Computed values

Sn3Zn4AuSr2 (P-4m2) / r²SCAN / average volume per atom: 23.1 Å3/atom
MoVNb (I4mm) / r²SCAN / ε2^inter(3 eV): 21 / ε2^inter(5 eV): 17